DFT results

In experiments on SiO2 (low-temperature quartz, P3121), the formation enthalpy is -911.5 kJ/mol (298 K). When beta-quartz silicon(IV) oxide is calculated with r²SCAN, the enthalpy of formation is -3.01 eV/atom.
We ran r²SCAN on KMn2AsS (I4mm) and found that its enthalpy of formation is -0.94 eV/atom.